DFT results

* beta-carbon nitride: DFT-r2SCAN volume 6 Å³ per atom